Calculated properties

With transition-state theory on ωB97M-V//r2SCAN+rVV10, we obtain for tetraisopropoxohafnium adsorbed on a full inhibitor layer of (dimethylamino)trimethylsilane (bound by SiMe3(NMe2) + H* → SiC3H9* + C2H7N; 2.5 per nm²), less one molecule per cell, on a-HfO<sub>2</sub> with an OH site density of 6.7 sites/nm² (1.19 nm² cell, gas at 10 Pa) (remark: not checked against measurements; one patch of a glass that a learned potential made; with estimated vibrations) a log₁₀ of the equilibrium fractional surface coverage of the undissociated molecule at 250 °C, reactions excluded of -3.6.